Simulation summary

r2SCAN predicts that MgCd3O4 in Cmmm (ordered, space group Immm) has a total energy with respect to the Cmmm-ordered phase of 0.000 meV atom⁻¹.

vdW-DF gives NiRuAl3 in I4mm (remark: doubtful: it includes the strain energy of another functional's geometry) a total energy with respect to the Cmmm-ordered phase of -41.62 meV atom⁻¹.

MACE-MPA-0 (machine-learned potential) gives Ca2SiTe4 in Imma (ordered Imma structure with 46% unlike-atom pairs) a total energy with respect to the Cmmm-ordered phase of 126.5 meV atom⁻¹.

PBEsol predicts that Ga2SbAs in Ima2 (remark: doubtful: a label or description may not fit the structure that was computed) has a total energy with respect to the Cmmm-ordered phase of 14.46 meV atom⁻¹.